- InGaZnO4 (amorphous, low density, 5.24 g/cm³), Zn atom (bonded to 4 O at 1.90 to 2.06 Å), defect-free, quenched sample 2: r2SCAN meta-GGA (remark: such values missed their lab check; a learned potential made the glass) ⁶⁷Zn quadrupole coupling constant (C_Q) -20.0 MHz, η (EFG) 0.49
- amorphous gallium zinc oxide with an atomic Ga:Zn ratio of 1:1, Zn atom (with a share of the trapped electrons; neighbours O at 2.00, 2.09 and 2.10 Å; nearest metal Zn at 2.50 Å; 4.71 Å from the defect) at interstitial H (charge -1; as a hydroxyl; nearest metals Ga at 2.3 Å, Zn at 2.5 Å, Zn at 2.8 Å, Zn at 2.9 Å and Zn at 3.0 Å): LAK on r²SCAN geometries (remark: such values missed their lab check; a learned potential made the glass; metals trap two of the electrons, and in HSE06 such forms are almost never as stable as charge +1; includes a lasting rearrangement of the glass) ⁶⁷Zn quadrupole coupling constant (C_Q) 20.0 MHz, η (EFG) 0.77
- amorphous phase of In-Ga-Zn-O with 1:3:6 cation stoichiometry, Zn atom (bonded to 4 O at 1.88 to 2.02 Å), defect-free, quenched sample 4: r²SCAN with semicore states (remark: such values missed their lab check; a learned potential made the glass) ⁶⁷Zn quadrupole coupling constant (C_Q) 13.8 MHz
- amorphous phase of In-Ga-Zn-O with 1:3:2 cation stoichiometry, Zn atom (bonded to 4 O at 1.87 to 2.06 Å), defect-free, quenched sample 3: r²SCAN with semicore states (remark: such values missed their lab check; a learned potential made the glass) ⁶⁷Zn quadrupole coupling constant (C_Q) 27.6 MHz
- amorphous In-Zn oxide (In:Zn = 1:3), Zn atom (bonded to 4 O at 1.92 to 2.05 Å) (the higher in coupling of 2 such), defect-free, quenched sample 2: HSE06 on r²SCAN geometries (remark: such values missed their lab check; a learned potential made the glass) ⁶⁷Zn quadrupole coupling constant (C_Q) 21.1 MHz